## tetragonal Fe2Pt3Pd3 intermetallic (P4mm)
PBEsol results
density of states within about 0.2 eV of the Fermi energy: 1.064 states/eV per atom
spin polarisation of the electronic states near the Fermi level: -41.47 %
largest local magnetic moment (spin contribution): 3.214 μ_B

## cubic titanium germanide TiGe (F-43m)
PBEsol results
structural energy difference relative to the P63/mmc form: 632.2 meV atom⁻¹

## anatase-type zirconium(IV) oxide
GW (G₀W₀@PBE) results
calculated electronic band gap: 5.68 eV
measured: ZrO2 (phase not stated): band gap = 5.8 eV

## AuGaBi2 (P4/mmm)
vdW-DF-cx results
formation energy: 0.11 eV/atom

## cubic GeSiO4 (F-43m)
HSE06 results
calculated lowest direct band-gap energy E_dir: 6.207 eV

## monoclinic scandium orthotantalate (P21), +4.5% (100) biaxial strain
SevenNet-0 (machine-learned potential) results
V/N: 11.8 Å3/atom

## orthorhombic TlGaSeTe (Fmmm), ε_[100] = -1.6%, uniaxial
PBEsol results
elastic strain energy: 1.636 meV atom⁻¹
stress along the uniaxial loading direction (positive for tension): -1.149 GPa

## orthorhombic Ga3Al3P5As (Pmm2)
PBE results
lowest ω_opt(Γ) (< 0 if imaginary): 71.32 cm⁻¹
mean high-frequency relative permittivity: 9.717
polarization-averaged long-wavelength refractive index: 3.117

## Cd3HgZn2Se6 (Cm)
LAK results
hole eff. mass (directional harmonic avg.): 0.299 m0

## orthorhombic barium lanthanum aluminum germanide BaLaAl2Ge2 (Pmm2)
PBEsol results
density of states within about 0.2 eV of the Fermi energy: 0.382 states/eV per atom

## Nb3WS4Se4, two-dimensional structure
WC results
calculated electronic band gap: 0.00 eV

## trigonal zirconium molybdenum nitride ZrMoN2 (P-3m1)
r2SCAN results
V/N: 11.1 Å3/atom

## cubic lithium lead hydride LiPbH3 (Pm-3m)
PBEsol results
crystallographic density Dx: 6.894 g cm⁻³
average nearest-neighbor distance: 2.025 Å
a: 3.740 Å
average Pb-site bond length (12 nearest neighbors): 2.645 Å

## rosiaite (lead metaantimonate)
r2SCAN results
hole eff. mass (directional harmonic avg.): 0.682 m0

## rhombohedral calcium indium zirconium oxide CaIn2ZrO6 (R32), at the lattice parameters of PbIn2ZrO6
mBJ results
hole eff. mass (directional harmonic avg.): 1.892 m0

## tetragonal sodium bismuth selenide NaBiSe2 (P4/mmm)
PBE results
V/N: 26.5 Å3/atom

## monoclinic Pt7NiGe2Si6 (Pm), ε_[100] = +0.8%, uniaxial
SevenNet-0 (machine-learned potential) results
elastic strain energy: 0.227 meV atom⁻¹
stress along the uniaxial loading direction (positive for tension): 0.610 GPa

## orthorhombic hafnium vanadium oxide HfVO4 (Cmmm), ε_[001] = +2.25%, uniaxial
PBEsol results
calculated electronic band gap: 0.00 eV

## vacancy-ordered double perovskite potassium hexachlorotitanate(IV)
PBEsol results
remark: doubtful
electron effective mass: 2.04 m0

## monoclinic tantalum niobium oxide TaNbO5 (Pm)
r2SCAN results
a: 3.841 Å
unit cell dimension b: 3.859 Å
unit cell dimension c: 6.799 Å
crystallographic density Dx: 6.066 g cm⁻³
average nearest-neighbor distance: 1.926 Å
∠(a, c) of the conventional cell: 106.0 °

## trigonal In4Te2SeS (P3m1)
PBE+D3(BJ) results
remark: doubtful: the gap is so narrow that the bands may be inverted
hole eff. mass (directional harmonic avg.): 0.090 m0

## cubic perovskite SrFeO3 (Pm-3m)
PBEsol results
density of states within about 0.2 eV of the Fermi energy: 0.225 states/eV per atom
spin polarisation of the electronic states near the Fermi level: -29.44 %
G_VRH: 102.1 GPa
Young's modulus (Voigt–Reuss–Hill average): 255.0 GPa
single-crystal elastic constant C11: 290.1 GPa
single-crystal elastic constant C12: 108.1 GPa

## tetragonal aluminum gallium arsenide Al2GaAs3 (I-4m2), +2% (110) biaxial strain
GFN1-xTB (tight binding) results
elastic strain energy: 4.235 meV atom⁻¹
mean in-plane stress (negative in compression): 1.458 GPa

## D022 tantalum trialuminide (I4/mmm)
PBE results
lowest ω_opt(Γ) (< 0 if imaginary): 156.4 cm⁻¹